Task: estimate the PBEsol result for BaCd2S3 [Cmmm].
Answer: computed bandgap energy 0.00 eV